Computed values

P_S in Al12C5S8 (space group I-4, tetragonal) was studied in r²SCAN+rVV10, against HSE06's band edges, where its dopant acceptor level above the valence-band top equals 0.89 eV and its defect's deepest level, from the nearer band edge equals 0.89 eV.

Within r²SCAN+rVV10, against HSE06's band edges, Ge on As's site in irarsite (IrAsS) (space group P213) is found to have a dopant acceptor level above the valence-band top of 0.21 eV and a defect's deepest level, from the nearer band edge of 0.21 eV.

Within r²SCAN+rVV10, against HSE06's band edges, Li_Be in MgBeTe2 (space group Pna21, orthorhombic) is found to have a dopant acceptor level above the valence-band top of 0.43 eV and a defect's deepest level, from the nearer band edge of 0.43 eV.

Within r²SCAN, against HSE06's band edges, N_O in Ag3SO4 (space group Fm-3m, cubic) is found to have a dopant acceptor level above the valence-band top of 1.62 eV and a defect's deepest level, from the nearer band edge of 1.62 eV.

Within r²SCAN, against HSE06's band edges, Na_Be in LiBe2AlTe4 (space group I-42m, tetragonal) is found to have a dopant acceptor level above the valence-band top of 0.25 eV and a defect's deepest level, from the nearer band edge of 0.25 eV.

Ga_Ge in Li2Ag4Be3Ge3S12 (space group Pc, monoclinic) was studied in r²SCAN, against HSE06's band edges, where its dopant acceptor level above the valence-band top equals 0.75 eV and its defect's deepest level, from the nearer band edge equals 0.75 eV.

N_O in KCuU2V2O12 (space group P21/c, monoclinic) was studied in r²SCAN, against HSE06's band edges, where its dopant acceptor level above the valence-band top equals 0.85 eV and its defect's deepest level, from the nearer band edge equals 0.85 eV.

Within a hydrogen-like model (on r²SCAN's band mass), Rb_Sr in SrCu2O2 (space group I41/amd, tetragonal) (remark: a hydrogen-like estimate) is found to have a dopant acceptor level above the valence-band top of 0.10 eV and a defect's deepest level, from the nearer band edge of 0.10 eV.

N_O in Y2O2Se (yttrium oxyselenide) (space group P-3m1, trigonal) was studied in r²SCAN+rVV10, against HSE06's band edges, where its dopant acceptor level above the valence-band top equals 0.48 eV and its defect's deepest level, from the nearer band edge equals 0.48 eV.

Si on P's site in CaBiO(PO4) (space group P21/c) was studied in r²SCAN, against HSE06's band edges, where its dopant acceptor level above the valence-band top equals 1.34 eV and its defect's deepest level, from the nearer band edge equals 1.34 eV.

As_Se in ZnBe3Se4 (space group I-42m, tetragonal) was studied in r²SCAN, against HSE06's band edges, where its dopant acceptor level above the valence-band top equals 1.19 eV and its defect's deepest level, from the nearer band edge equals 1.19 eV.

Within r²SCAN+rVV10, against HSE06's band edges, B_C in Si4CS6 (space group F-43m, cubic) is found to have a dopant acceptor level above the valence-band top of 0.13 eV and a defect's deepest level, from the nearer band edge of 0.13 eV.

Within r²SCAN+rVV10, against HSE06's band edges, K_Ba in Na4Li3Ba8AgTe8F8 (space group P-42m, tetragonal) is found to have a dopant acceptor level above the valence-band top of 0.31 eV and a defect's deepest level, from the nearer band edge of 0.31 eV.

Within r²SCAN, against HSE06's band edges, Hf_Ta in Cu3TaSe2S2 (space group Cmm2, orthorhombic) is found to have a dopant acceptor level above the valence-band top of 0.08 eV and a defect's deepest level, from the nearer band edge of 0.08 eV.

N_O in GaOBr (gallium oxybromide) (space group Pca21, orthorhombic) was studied in r²SCAN+rVV10, against HSE06's band edges, where its dopant acceptor level above the valence-band top equals 1.05 eV and its defect's deepest level, from the nearer band edge equals 1.05 eV.

N on O's site in Li4Ba6Sr6Ag2Sc6Hf3O24Te6 (space group F222) was studied in r²SCAN, against HSE06's band edges, where its dopant acceptor level above the valence-band top equals 0.07 eV and its defect's deepest level, from the nearer band edge equals 0.07 eV.